formula; symmetry; system; theory; remark; result
B1 BaS; -; neutral native Ba interstitial (Ba_{i}), 32-atom cell; DFT-PBEsol; doubtful: a missing or small moment may come from starting with too little spin, or none; "total magnetization of the cell 0.000 μ_B; maximum local spin moment 0.000 μ_B"
KNbO3; P4mm; N substituting for O (6-fold site), 1 in 24; DFT-PBE; -; "total magnetization of the cell 1 μ_B; maximum local spin moment 0.449 μ_B"
CoCO3; No. 167; Ni substituting for Co (Ni_{Co}), 1 in 8; DFT-PBEsol; -; "total magnetization of the cell 1 μ_B; maximum local spin moment 2.508 μ_B"
Al5P3As2; No. 160; Sn substituting for As (Sn_{As}) (site 1 of 2), 1 in 8; PBE0; doubtful; "total magnetization of the cell 0.000 μ_B; maximum local spin moment 0.000 μ_B"
BC8 C; -; substitutional Al (Al_{C}), 1 in 32; DFT (LDA); -; "total magnetization of the cell 0.912 μ_B; maximum local spin moment 0.166 μ_B"
ScGe2SbTe5; No. 156; Cl substituting for Te (Cl_{Te}) (next to 3 Ge and 3 Sb), 1 in 20; rev-vdW-DF2; doubtful: the moment doesn't fit the electron count, so bands are partly filled on this k-mesh; "total magnetization of the cell 0.558 μ_B; maximum local spin moment 0.093 μ_B"
Sr2Na2CS; No. 174; Br substituting for S (Br_{S}) (site 2 of 3), 1 in 6; RPBE+D3; doubtful: the moment doesn't fit the electron count, so bands are partly filled on this k-mesh; "total magnetization of the cell 0.555 μ_B; maximum local spin moment 0.012 μ_B"
WMoO6; No. 99; neutral W-site vacancy (V_{W}), 32-atom cell; DFT-PBE; -; "total magnetization of the cell 0.005 μ_B; maximum local spin moment 0.002 μ_B"
Zn2SnGeN4; Pc; neutral N vacancy (site 4 of 4), 32-atom cell; HSEsol; doubtful; total magnetization of the cell 1 μ_B
rhombohedral GdOF; -; neutral native Gd interstitial (Gd_{i}), 24-atom cell; DFT-PBEsol; -; "total magnetization of the cell 64 μ_B; maximum local spin moment 7.203 μ_B"
AlGaN2; No. 156; Zn substituting for Al (Zn_{Al}) (site 2 of 3), 8.33% Zn; DFT (LDA); doubtful: the moment doesn't fit the electron count, so bands are partly filled on this k-mesh; "total magnetization of the cell 0.701 μ_B; maximum local spin moment 0.195 μ_B"
Pt2NaSe3; No. 186; Sb substituting for Se (Sb_{Se}) (site 2 of 2), 1 in 12; vdW-DF; doubtful; "total magnetization of the cell 0.317 μ_B; maximum local spin moment 0.075 μ_B"
coesite (SiO2); -; Ag substituting for Si (Ag_{Si}) (site 1 of 2), 1 in 8; DFT-r2SCAN; -; "total magnetization of the cell 1 μ_B; maximum local spin moment 0.402 μ_B"
KPd2O3; R-3m; neutral Pd vacancy (6-fold site), 24-atom cell; DFT-PBEsol; doubtful: the moment doesn't fit the electron count, so bands are partly filled on this k-mesh; "total magnetization of the cell 1.584 μ_B; maximum local spin moment 0.173 μ_B"
HfZrGeTiO8; I-4; neutral Ge vacancy, 60-atom cell; DFT-r2SCAN; -; "total magnetization of the cell 4 μ_B; maximum local spin moment 0.759 μ_B"
SnZnN2; No. 160; neutral Zn antisite on the Sn site (Zn_{Sn}), 28-atom cell; DFT (LDA); doubtful; total magnetization of the cell 0.000 μ_B
Ti2ZrS6; No. 164; Br substituting for S (Br_{S}) (site 2 of 3), 16.7% Br; DFT (LDA); doubtful; "total magnetization of the cell 0.000 μ_B; maximum local spin moment 0.000 μ_B"
Cd2MgS3; No. 119; As substituting for S (As_{S}) (next to 4 Cd), 1 in 15; DFT-PBE; -; "total magnetization of the cell 0.999 μ_B; maximum local spin moment 0.234 μ_B"
m-ZrO2; -; Ta substituting for Zr (Ta_{Zr}), 25% Ta; DFT-r2SCAN; -; "total magnetization of the cell 0.951 μ_B; maximum local spin moment 0.250 μ_B"
GaIn3O6; No. 146; neutral In-site vacancy (V_{In}) (site 2 of 3), 40-atom cell; DFT-PBE; -; "total magnetization of the cell 2.998 μ_B; maximum local spin moment 0.416 μ_B"
MgO; No. 225; neutral Mg-site vacancy (V_{Mg}), 32-atom cell; DFT-PBE; -; "total magnetization of the cell 1.932 μ_B; maximum local spin moment 0.150 μ_B"
ZnHgMg2O4; No. 38; neutral Zn-site vacancy (V_{Zn}), 32-atom cell; DFT-PBE; -; "total magnetization of the cell 2 μ_B; maximum local spin moment 0.294 μ_B"
Al2AsP; P-4m2; neutral Al-on-As antisite, 32-atom cell; DFT-r2SCAN; -; "total magnetization of the cell 2 μ_B; maximum local spin moment 0.181 μ_B"
6H-ZnS; -; neutral Zn-site vacancy (V_{Zn}) (site 3 of 3), 36-atom cell; optB88-vdW; -; "total magnetization of the cell 0.019 μ_B; maximum local spin moment 0.003 μ_B"
H12CrN4Cl2I; C2/m; Br substituting for Cl, 1 in 4; AM05; -; "total magnetization of the cell 6 μ_B; maximum local spin moment 2.466 μ_B"
CdBaPF; No. 129; neutral Cd-site vacancy (V_{Cd}), 32-atom cell; DFT-PBEsol; doubtful; "total magnetization of the cell 0.192 μ_B; maximum local spin moment 0.018 μ_B"
MnS; No. 166; neutral O interstitial defect (O_{i}), 28-atom cell; PBE+U; -; "total magnetization of the cell 1.925 μ_B; maximum local spin moment 4.405 μ_B"
Al4YN5; No. 166; C substituting for N (C_{N}) (site 1 of 3), 5% C; DFT-PBEsol; doubtful: the moment doesn't fit the electron count, so bands are partly filled on this k-mesh; "total magnetization of the cell 0.541 μ_B; maximum local spin moment 0.133 μ_B"
matlockite (PbFCl); No. 129; In substituting for Pb (In_{Pb}), under -1.5% of biaxial strain in the (001) plane, 25% In; DFT-PBE; doubtful; "total magnetization of the cell 0.361 μ_B; maximum local spin moment 0.087 μ_B"
Al2ScN3; No. 186; Fe substituting for Sc (Fe_{Sc}), 1 in 6; DFT-r2SCAN; -; "total magnetization of the cell 5 μ_B; maximum local spin moment 3.448 μ_B"
TiSiO4; No. 216; F substituting for O (F_{O}), 6.25% F; PBE+U; -; "total magnetization of the cell 1 μ_B; maximum local spin moment 0.762 μ_B"
Al2ScIn3N6; No. 157; Hg substituting for In (Hg_{In}), 1 in 9; DFT-r2SCAN; -; "total magnetization of the cell 1 μ_B; maximum local spin moment 0.206 μ_B"